According to PBE, a neutral Au-on-Y antisite in B2 YAu (Pm-3m) (32-atom cell, Au-rich) (remark: doubtful: it includes the strain energy of another functional's geometry) has a formation energy of -1.20 eV.